Calculated properties

Q: What does r²SCAN give for C substituting for N in a stack of amorphous HfO2 sandwiched between TiN(001) electrodes, with 5.2 nm⁻² of excess O (in the interfacial atomic layer of the electrode at interface 1, 1 Hf and 5 Ti nearest neighbours, areal density 8.6×10¹³ cm⁻²) (remark: one site in one model; only its sign was checked against measurements)?
A: The ΔΦe, positive for increasing effective work function is 0.09 eV.

Q: What does r²SCAN give for interstitial F in a stack of amorphous HfO2 and amorphous SiO2 between TiN(001) electrodes with 1.7 more O per nm² (2.6 Å inside the electrode from interface 1 (with the amorphous HfO2), 8.6×10¹³ per cm²) (remark: one site in one model; another form of the defect shifts it differently; only its sign was checked against measurements)?
A: The ΔΦe, positive for increasing effective work function is 0.00 eV.